Calculated properties

Q: What does GGA-PBEsol give for Pb_Ga (site 2 of 2) in GaAlB2N4 (P3m1) (x_Pb = 12.5%)?
A: The total spin magnetic moment of the cell is 0.997 Bohr magnetons and the largest local magnetic moment (spin contribution) is 0.269 Bohr magnetons.

Task: estimate the r²SCAN result for Rb_Ba in barium calcium oxide (BaCaO2) (Pnma) (sublattice concentration 1/8) (remark: doubtful: the moment doesn't fit the electron count, so bands are partly filled on this k-mesh).
Answer: total spin magnetic moment of the cell 0.788 Bohr magnetons and largest local magnetic moment (spin contribution) 0.193 Bohr magnetons

Task: estimate the r²SCAN+D3(BJ)-ATM result for H substituting for O in Si2N2O (Cmc21) (1 in 12).
Answer: total spin magnetic moment of the cell 1 Bohr magnetons and largest local magnetic moment (spin contribution) 0.114 Bohr magnetons

Task: estimate the r²SCAN result for Br_S (site 1 of 2) in cesium nickel sulfide (Cs2Ni3S4) (P6_3/mmc) (sublattice concentration 1/16).
Answer: total spin magnetic moment of the cell 1 Bohr magnetons and largest local magnetic moment (spin contribution) 0.266 Bohr magnetons